{"compound": "CCCH2O(a) → CCCHO(a) + H(a) on the Ir(100) facet", "method": "harmonic transition-state theory on rev-vdW-DF2", "remark": "this method missed its lab check on barriers", "log10 k_fwd (s⁻¹) at 200 °C": 4.6, "log10 k_fwd (s⁻¹) at 300 °C": 6.1, "log10 k_fwd (s⁻¹) at 400 °C": 7.1, "log10 k_b (s⁻¹ per site, unit coverages) at 300 °C": 1.7}
{"compound": "dissociation of adsorbed Rh(hfac)(CO)2 into adsorbed Rh(CF3C(O)CC(CF3)O)(CO)2 and adsorbed H on Rh(211) carrying 5.6 preadsorbed CO per nm²", "system": "1.78 nm² cell, hfac: hexafluoroacetylacetonate", "method": "harmonic transition-state theory on r2SCAN+rVV10//rev-vdW-DF2", "remark": "the same calculation in rev-vdW-DF2 missed its lab check on clean surfaces' barriers; the slab's lower magnetic state isn't used; may be too fast, as any rise to the separated fragments isn't counted", "log10 k_fwd (s⁻¹) at 200 °C": 4.2, "log10 k_fwd (s⁻¹) at 300 °C": 5.9, "log10 k_fwd (s⁻¹) at 400 °C": 7.1, "decadic logarithm of the reactive sticking coefficient at 300 °C in the absence of blocking by the layer": 0.0}
{"compound": "the reaction Mo(N(CH3)2)4* → Mo(CH3NCH2)(N(CH3)2)3* + H* on Mo(321) precovered with 3.0 N(CH3)2 per nm²", "system": "1.67 nm² cell", "method": "harmonic transition-state theory on RPBE//rev-vdW-DF2", "remark": "may be too fast, as any rise to the separated fragments isn't counted; the reactant is unbound in this method, so this means little", "log10 k_fwd (s⁻¹) at 200 °C": 8.5, "log10 k_fwd (s⁻¹) at 300 °C": 9.2, "log10 k_fwd (s⁻¹) at 400 °C": 9.8}
{"compound": "reaction Ni(CH2CHCH2)(Cp)* → Ni(cyclo[CCHCHCHCH])(CH2CHCH2)* + H* on Al/Ni-terminated NiAl(110) precovered with 22.4 Ni per nm²", "system": "slab area 0.94 × 10⁻¹⁴ cm² per cell", "method": "harmonic transition-state theory on RPBE//rev-vdW-DF2", "remark": "the surface itself rearranges; may include the slab's own magnetism; the program warned about an electronic state; an adsorbate's ring lies on the surface, and has nearly left its metal; an adsorbed state may be short-lived; the barrier may be too high, as the path starts above the reactants' lowest state; only an estimate, as no saddle converged; may be too fast, as any rise to the separated fragments isn't counted", "log10 k_fwd (s⁻¹) at 200 °C": -0.2, "log10 k_fwd (s⁻¹) at 300 °C": 2.2, "log10 k_fwd (s⁻¹) at 400 °C": 3.8}
{"compound": "the reaction RuO3(OH)* → RuO3* + OH* on Al/Ru-terminated RuAl(110)", "method": "harmonic transition-state theory on r2SCAN+rVV10//rev-vdW-DF2", "remark": "the same calculation in rev-vdW-DF2 missed its lab check on barriers; the slab's lower magnetic state isn't used; further bonds break past the saddle", "log10 k_fwd (s⁻¹) at 200 °C": 11.5, "log10 k_fwd (s⁻¹) at 300 °C": 11.7, "log10 k_fwd (s⁻¹) at 400 °C": 11.9, "log10 k_b (s⁻¹ per site, unit coverages) at 300 °C": 9.9}
{"compound": "Ru(acac)3* → Ru(CH3C(O)CHC(CH2)O)(acac)2* + H* on NH-modified Ru(0001) (NH coverage 5.7 nm⁻²)", "system": "1.59 nm² cell, acac: acetylacetonate", "method": "harmonic transition-state theory on optB88-vdW//rev-vdW-DF2", "remark": "the same calculation in rev-vdW-DF2 missed its lab check on clean surfaces' barriers; may be too fast, as any rise to the separated fragments isn't counted", "log10 k_fwd (s⁻¹) at 200 °C": 10.6, "log10 k_fwd (s⁻¹) at 300 °C": 10.9, "log10 k_fwd (s⁻¹) at 400 °C": 11.1}